First-principles data

- fcc La (space group Fm-3m, cubic), (001) face, 10.2 Å slab: DFT-PBEsol workfunction 2.80 eV [expt.: La (α, hexagonal, P63/mmc): work function 3.5 eV]
- In1 S1 (space group P63/mmc, hexagonal), two-dimensional structure, 2L: r2SCAN+rVV10 electron effective mass m* 0.23 m_e
- Sn3Ge3N8 (space group P-6): MACE-MPA-0 (machine-learned potential) heat of formation 0.09 eV/atom
- As1 In1 Sb2 Se2 Te4 (space group Imm2, orthorhombic): DFT-PBE average DOS within approximately ±0.4 eV of the Fermi level 0.537 states/eV per atom
- AuCd-type MoPt, (100) face, 9.0 Å slab: DFT-PBEsol workfunction 4.96 eV
- Nb1 Se2, two-dimensional structure, -0.75% in-plane biaxial strain: DFT-PBEsol workfunction 5.68 eV
- spinel MgGa2O4 (space group Fd-3m), neutral Ga vacancy, 28-atom cell: DFT-PBE mean outward displacement of first-shell atoms from the defect site 0.214 Å, largest displacement of a host atom 0.241 Å
- Ge1 Si7 (space group P-43m, cubic): DFT (LDA) volume per atom 20.2 A^3/atom